Calculations on W on Ga's site with added H near the interface of amorphous HfO2 on amorphous InGaZnO4 (1.4 Å into the amorphous InGaZnO4 from interface 1) with HSE06 (remark: one site in one model; a metastable level; the glass itself may hold the carrier; includes a wider rearrangement of the stack; not checked against measurements) yield a transition level above valence band of amorphous InGaZnO4 (+3/+2) of 2.54 eV.
Calculations on substitutional nitrogen (N_O) near the interface in an amorphous SiO₂-on-InGaZnO₄ stack, both layers amorphous (interface 1, depth 0.3 Å into a-SiO₂, CN(In) = 1, CN(Si) = 1, CN(Zn) = 1) with HSE06 (remark: one site in one model; a metastable level; includes a wider rearrangement of the stack; not converged with the cell's size; this method missed its lab check) yield a transition level above valence band of amorphous InGaZnO4 (+3/+2) of 2.01 eV, a transition level below conduction band of amorphous InGaZnO4 (+3/+2) of 0.61 eV, a transition level above valence band of amorphous SiO2 (+3/+2) of 2.41 eV, a transition level below conduction band of amorphous SiO2 (+3/+2) of 5.06 eV, a transition level above valence band of amorphous InGaZnO4 (+2/+1) of 1.33 eV and a transition level below conduction band of amorphous InGaZnO4 (+2/+1) of 1.30 eV.
Calculations on substitutional nitrogen (N_O) near the interface in an amorphous Al₂O₃-on-InGaZnO₄ stack, both layers amorphous (0.4 Å deep in the a-Al₂O₃ layer measured from interface 2, bonded to 2 Al and 2 In) with HSE06 (remark: one site in one model; a metastable level; includes a wider rearrangement of the stack; not converged with the cell's size; an unsure charge correction; this method missed its lab check) yield a transition level above valence band of amorphous InGaZnO4 (+4/+3) of 2.22 eV, a transition level below conduction band of amorphous InGaZnO4 (+4/+3) of 0.40 eV, a transition level above valence band of amorphous Al2O3 (+4/+3) of 2.07 eV and a transition level below conduction band of amorphous Al2O3 (+4/+3) of 3.36 eV.